Simulation summary

single Cu adatom on Cu(100) with a 3:1 Cu:Ru mixed surface layer
functional: RPBE
remark: the same calculation in r2SCAN+rVV10 missed its lab check on metal adatoms; the slab's magnetism may be an artefact; the added element's arrangement is assumed
atomic adsorption energy with respect to the isolated atom (negative means binding): -2.742 eV